DFT results

optB88-vdW//r²SCAN+rVV10 run on non-crystalline Al2O3 with 7.2 surface OH groups per square nanometer, H2 adsorbed on a full inhibitor layer of iodoethane (bound by EtI + H* → C2H5* + HI; 4.5 per nm²), slab cell with a surface area of 1.11 nm² (remark: r2SCAN+rVV10 missed its lab check on layers' densities and losses; one patch of a glass that a learned potential made; the slab has a lower form) finished: molecular adsorption energy (negative if bound) = -0.17 eV
rev-vdW-DF2//r²SCAN+rVV10 run on amorphous SiO2 with a methylated surface, used as a model of SiOCH, having 2.8 Si-CH3 and 1.4 OH per square nanometer, triethylaluminium adsorbed on a full inhibitor layer of (dimethylamino)trimethylsilane (bound by SiMe3(NMe2) + H* → SiC3H9* + C2H7N; 0.7 per nm²), slab cell with a surface area of 1.45 nm² (remark: not checked against measurements; one patch of a glass that a learned potential made; the slab may have a lower form) finished: molecular adsorption energy (negative if bound) = -0.66 eV
rev-vdW-DF2//r²SCAN+rVV10 run on clean tungsten (110) surface, (cyclopentadienyl)tris(dimethylamido)hafnium adsorbed on a full inhibitor layer of C6H6 (bound by C6H6 → C6H5* + ½ H2; 2.7 per nm²), slab cell with a surface area of 1.48 nm² (remark: not checked against measurements) finished: molecular adsorption energy (negative if bound) = -0.79 eV
optB88-vdW//r²SCAN+rVV10 run on clean ruthenium (0001) surface, MoCl5 adsorbed on a full inhibitor layer of aniline (bound by aniline → C6H6N* + ½ H2; 1.9 per nm²), less one molecule per cell,, slab cell with a surface area of 1.57 nm² (remark: not checked against measurements) finished: molecular adsorption energy (negative if bound) = -5.38 eV
HSE06-D3(BJ)//r²SCAN+rVV10 run on amorphous Si3N4, surface groups: 4.3 NH2/nm² + 4.3 NH/nm², MoO2Cl2 adsorbed on a full inhibitor layer of benzoic acid (bound by PhCOOH + NH2* → C7H5O2* + NH3; 4.3 per nm²), less one molecule per cell,, slab cell with a surface area of 1.16 nm² (remark: not checked against measurements; one patch of a glass that a learned potential made; the slab has a lower form) finished: molecular adsorption energy (negative if bound) = -0.76 eV
r²SCAN+rVV10 run on bare Cu(111), bis(cyclopentadienyl)ruthenium adsorbed on a full inhibitor layer of butylphosphonic acid (bound by BuPO3H2 → PC4H10O3* + ½ H2; 5.4 per nm²), 1.48 nm² cell (remark: not checked against measurements) finished: molecular adsorption energy (negative if bound) = -0.45 eV
r²SCAN+rVV10 run on bare TiN(100), (benzene)(1,3-cyclohexadiene)ruthenium adsorbed on a full inhibitor layer of acetic acid (bound by AcOH → C2H3O2* + ½ H2; 5.6 per nm²), 1.78 nm² cell (remark: not checked against measurements) finished: molecular adsorption energy (negative if bound) = -0.60 eV
optB88-vdW//r²SCAN+rVV10 run on amorphous HfO2 with 6.7 OH per nm², tetrakis(dimethylamido)hafnium adsorbed, 1.19 nm² cell (remark: not checked against measurements; includes a rearrangement of the surface; one patch of a glass that a learned potential made) finished: molecular adsorption energy (negative if bound) = -2.04 eV